Computed values

crystal	symmetry	case	theory	remark	γ_surf [J/m²]	experiment
NaLiSe	F-43m	(110) surface, 4.6 Å film	SCAN	doubtful: it includes the strain energy of another functional's geometry	0.32	-
Ga2AlP2Sb	I-4m2	(100) surface, 8.1 Å film	PBEsol	doubtful: it includes the strain energy of another functional's geometry	0.72	-
Al	-	(110) surface, 5.7 Å thin film	WC	-	1.01	Al (fcc, Fm-3m): mean surface energy = 1.1 J/m²
cinnabar-type CdTe	-	(10-10) surface, 9.3 Å thin film	PBEsol	doubtful: it includes the strain energy of another functional's geometry	0.44	-
ordered Cd₀.₅Zn₀.₅Te	R3m	(11-20) surface, 4.4 Å thin film	RPBE	doubtful: it includes the strain energy of another functional's geometry	0.13	-
NaAlSi	P4/nmm	(100) surface, 8.2 Å thin film	PET-MAD-S 1.6 (machine-learned potential)	-	0.70	-
Pb4GeSeTe4	R3m	(11-20) surface, 8.8 Å film	PBE	doubtful: it includes the strain energy of another functional's geometry	0.18	-
MoNi₄	I4/m	(110) surface, 12.2 Å thin film	PBE	-	2.47	-
InGaAlP₃	Cm	(010) surface, 8.0 Å thin film	PET-OMat-S+D3(BJ) (machine-learned potential)	-	0.97	-
ordered In₀.₄Ga₀.₆As	R3m	(11-20) surface, 4.1 Å thin film	PBEsol	-	0.48	-
BiP	R3m	(11-20) surface, 10.2 Å thin film	SCAN	doubtful: it includes the strain energy of another functional's geometry	0.52	-
PdNiGeSi	Pmc21	(010) surface, 17.8 Å film	r2SCAN	-	1.71	-
Zr	Fm-3m	(111) surface, 12.9 Å thin film	r2SCAN	-	1.61	Zr (α (hcp), P63/mmc): mean surface energy = 1.9 J/m²
Cu3Au-type TiPt₃	-	(111) surface, 4.5 Å thin film	PBEsol	-	2.01	-
MoN	P63/mmc	(10-10) surface, 4.9 Å film	PBEsol	-	2.21	-
BaAg2TiSe4	I222	(001) surface, 4.2 Å film	PBEsol	-	0.29	-
In₄NAs₃	R3m	(11-20) surface, 6.1 Å thin film	PBEsol	doubtful: it includes the strain energy of another functional's geometry	0.51	-
In₂Al₂S₅O	C2	(100) surface, 13.6 Å thin film	r2SCAN	-	0.53	-
δ′-Ti2N	I41/amd	(110) surface, 10.2 Å film	PET-MAD-S 1.6 (machine-learned potential)	-	3.06	-
GaN	-	(10-10) surface, 11.0 Å thin film	r2SCAN	doubtful: it includes the strain energy of another functional's geometry	2.03	-
TiWC	P3m1	(11-20) surface, 7.5 Å thin film	PBEsol	-	3.61	-
matlockite PbFCl	-	(100) surface, 10.0 Å thin film	PBE	-	0.31	-
Ti₄VCN₄	Immm	(001) surface, 14.9 Å thin film	PBE	doubtful: it includes the strain energy of another functional's geometry	2.66	-
fcc Co	-	(110) surface, 13.7 Å thin film	PBEsol	doubtful: it includes the strain energy of another functional's geometry	2.87	Co (Fm-3m): mean surface energy = 2.282 J/m² (high temperature, near melting point)